DFT results

* intermetallic Ta₄Ru₃Al (#123): DFT (PBEsol) volume per atom 16 Å^3/atom
* intermetallic BaPb₂ (#164): DFT (PBEsol) volume per atom 36 Å^3/atom
* cerium tin oxide CeSnO₄ (#123): SevenNet-l3i5 (machine-learned potential) volume per atom 13 Å^3/atom
* LaIr₂B₂N (#69): r²SCAN-L volume per atom 13 Å^3/atom
* W3VSi2C6 (P3m1), at 5 GPa: r²SCAN+SOC volume per atom 12 Å^3/atom
* hafnium aluminum boride Hf₃Al₄B₂ (#155): OFR2 volume per atom 15 Å^3/atom
* intermetallic TaZn₂Al (#123): HSE06 hybrid DFT volume per atom 15 Å^3/atom
* barium lanthanum bismuth oxide Ba₂LaBiO₆ (#225): MACE-MPA-0+D3(BJ) (machine-learned potential) volume per atom 17 Å^3/atom
* PbClI (#156): DFT-LDA volume per atom 34 Å^3/atom
* Zr₃C₂N (#164): MACE-MPA-0 (machine-learned potential) volume per atom 13 Å^3/atom
* niobium vanadium carbide Nb₅VC₆ (#164): r2SCAN meta-GGA volume per atom 11 Å^3/atom
* titanium nitride Ti₄N₃ (#65), -2.25% uniaxial strain along [010]: GFN1-xTB (tight binding) volume per atom 10 Å^3/atom
* niobium molybdenum sulfide Nb₂MoS₆ (#8): rVV10 volume per atom 19 Å^3/atom
* ordered YIn₁.₅Al₁.₅ (#47): r²SCAN+SOC volume per atom 22 Å^3/atom
* lanthanum zinc silicide LaZnSi (#129): revTPSS volume per atom 22 Å^3/atom
* NaHgBiBr3Cl3 (P1): DFT (PBEsol) volume per atom 32 Å^3/atom
* InGaAsP (#160): HSE06 hybrid DFT volume per atom 25 Å^3/atom
* hafnium tantalum carbide HfTa₃C₄ (#65): r2SCAN meta-GGA volume per atom 11 Å^3/atom
* barium copper silver germanide Ba₂CuAgGe₆ (#38): OFR2 volume per atom 21 Å^3/atom
* InGa3Te3S (P3m1), at 2 GPa: r²SCAN+D3(BJ) volume per atom 28 Å^3/atom
* SrPbSSe (P4/mmm): DFT-LDA volume per atom 27 Å^3/atom
* ordered Mo₀.₂₅W₀.₇₅O₃ (#6): HSE06 hybrid DFT volume per atom 14 Å^3/atom
* calcium magnesium oxide (CaMgO₂) (#129): DFT-LDA volume per atom 12 Å^3/atom
* intermetallic RuPt (#123): MACE-MPA-0 (machine-learned potential) volume per atom 15 Å^3/atom